{"formula": "lonsdaleite-type elemental tin", "case": "(10-11) surface plane, d_slab = 8.8 Å, hydrogen termination", "xc": "DFT (LDA)", "E_vac − E_VBM [eV]": 4.63}
{"formula": "HfGeSn2O8", "sg": "I-4m2", "xc": "DFT-PBEsol", "volume per atom [Å3/atom]": 12.2}
{"formula": "InCu3O2", "sg": "R-3m", "case": "(0001) surface plane, thickness t = 9.7 Å", "xc": "DFT (LDA)", "work function [eV]": 4.82}
{"formula": "ordered Mg0.5Zn0.5O", "sg": "P4/mmm", "case": "neutral O-site vacancy (next to 2 Mg and 4 Zn), (001)-oriented, in-plane biaxial strain of +3%, supercell size 32 atoms", "xc": "DFT-PBE", "average displacement of first-nearest-neighbor atoms away from the defect site [Å]": -0.060, "largest displacement magnitude among host-lattice atoms [Å]": 0.492}
{"formula": "YScIn2N4", "sg": "R3m", "case": "O dopant on a N site (next to 3 In and 3 Sc), O doping level: 25%", "xc": "DFT-PBEsol", "computed HOMO-LUMO energy gap ΔE_HL [eV]": 0.000}
{"formula": "BiSb3Te6", "case": "neutral Te-site vacancy (site 6 of 6) in a sheet, 20-site supercell", "xc": "PBEsol+D3(BJ)", "remark": "doubtful", "E_vac − E_VBM [eV]": 4.66}
{"formula": "ordered PbSe0.6Te0.4", "sg": "C2/m", "case": "(1 0 0) surface plane, thickness t = 6.5 Å", "xc": "DFT-PBE", "computed smallest valence-to-conduction band gap at the same k-point [eV]": 0.579}
{"formula": "Mg4GaBi", "sg": "R-3m", "case": "(11-20) surface plane, thickness t = 4.7 Å", "xc": "DFT-PBEsol", "E_vac − E_CBM [eV]": 3.55}
{"formula": "alpha-zirconium monosilicide", "case": "(1 0 0) surface plane, thickness t = 13.9 Å", "xc": "DFT-PBEsol", "average nearest-neighbor distance [Å]": 2.566, "vertical distance between the film's topmost and bottommost nuclei [Å]": 12.31, "minimum nearest-neighbour distance [Å]": 2.426}
{"formula": "TiPtSi2", "sg": "Pmc2_1", "xc": "optB86b-vdW", "remark": "doubtful: it includes the strain energy of another functional's geometry", "enthalpy of formation [eV/atom]": -0.57}
{"formula": "HfSe", "sg": "P-6m2", "case": "(11-20) surface plane, thickness t = 3.5 Å", "xc": "rSCAN", "density of states within about 0.2 eV of the Fermi energy [states/eV per atom]": 1.168}
{"formula": "α-argentic fluoride", "sg": "Pbca", "case": "nanosheet, 1-layer", "xc": "PBE+D3(BJ)", "average nearest-neighbor distance [Å]": 2.101, "out-of-plane distance between the outermost atoms [Å]": 1.834, "unit cell dimension a [Å]": 3.951, "lattice parameter b [Å]": 5.981}
{"formula": "HgZn5S4Se2", "sg": "Cm", "xc": "DFT-r2SCAN", "mean Zn–neighbor distance (4 nearest neighbors) [Å]": 2.383}
{"formula": "rutile tin(IV) oxide", "case": "(1 0 0) surface plane, thickness t = 11.9 Å", "xc": "HSE06@PBE", "computed smallest valence-to-conduction band gap at the same k-point [eV]": 3.141, "measured": "bulk SnO2 (P42/mnm): band gap = 3.6 eV (bulk)"}
{"formula": "C14 HfAl2", "case": "neutral Hf-site vacancy, Hf-rich environment, 36 atoms per supercell", "xc": "DFT-PBEsol", "ΔE_f [eV]": 3.04}
{"formula": "V2ZnAl", "sg": "P4/mmm", "case": "(1 1 0) surface plane, thickness t = 9.1 Å", "xc": "DFT-PBE", "density of states within about 0.2 eV of the Fermi energy [states/eV per atom]": 0.800}